According to MACE-MPA-0 (machine-learned potential), the point defect Va_Mn× in Mn₂FeInN (P4/mmm) (30-atom supercell, referenced to the pure elements) has a ΔEf of 0.75 eV. At the PBEsol level, the point defect Al_Y× (next to 6 B, 12 Ni and 2 Y) in YNi₃AlB (P6/mmm) (36 atoms/cell) shows a mean density of states in a window of roughly ±0.4 eV centred on EF of 0.576 states/eV per atom.